{"formula": "zinc-blende SiGe", "sg": "F-43m", "case": "vacancy of Si, an ordered alloy, charge -2, spin 1, about C3v symmetry, nucleus: Si with 4 Ge at 2.40 to 2.41 Å, 2.41 Å from the atom with the most spin, mean of 3 alike", "xc": "HSE", "remark": "the ground state is unsure; rough, as it's sensitive to the k-mesh; the isotropic part lacks core polarization", "²⁹Si principal hyperfine coupling constant (smallest in magnitude) [MHz]": -1.39, "²⁹Si A-tensor principal component of second-largest magnitude [MHz]": -2.24, "largest-magnitude principal component of A(²⁹Si) [MHz]": -5.06}
{"formula": "alpha-quartz SiO2", "sg": "P3221", "case": "C on Si's site next to a vacancy of Si, charge -3, spin 1/2, about C1 symmetry, nucleus: Si with 4 O at 1.60 to 1.62 Å, part of the defect, 4.0 Å from the atom with the most spin", "xc": "HSE", "remark": "HSE06, which gave the structure, may spread the hole too far; the isotropic part lacks core polarization", "²⁹Si principal hyperfine coupling constant (smallest in magnitude) [MHz]": 0.20, "²⁹Si A-tensor principal component of second-largest magnitude [MHz]": 0.28, "largest-magnitude principal component of A(²⁹Si) [MHz]": -0.39}
{"formula": "4H-SiC", "case": "interstitial H atom neighboring a B atom occupying a Si lattice site, 4H polytype, charge -1, spin 1/2, on the hexagonal site of Si, about C3v symmetry, nucleus: Si with 4 C at 1.87 to 1.91 Å, 2.55 Å from the atom with the most spin, mean of 3 alike", "xc": "HSE", "remark": "the isotropic part lacks core polarization", "²⁹Si principal hyperfine coupling constant (smallest in magnitude) [MHz]": -24.4, "²⁹Si A-tensor principal component of second-largest magnitude [MHz]": -25.1, "largest-magnitude principal component of A(²⁹Si) [MHz]": -30.5}
{"formula": "c-Si", "case": "Zn on a lattice site neighboring Zn on a lattice site, charge 0, spin 1, about D3d symmetry, nucleus: Si with 4 Si at 2.36 Å, 4.42 Å from the atom with the most spin, mean of 6 alike", "xc": "HSE", "remark": "the ground state is unsure; probably depends on the cell's size; the isotropic part lacks core polarization", "²⁹Si principal hyperfine coupling constant (smallest in magnitude) [MHz]": 0.38, "²⁹Si A-tensor principal component of second-largest magnitude [MHz]": 1.03, "largest-magnitude principal component of A(²⁹Si) [MHz]": 1.05}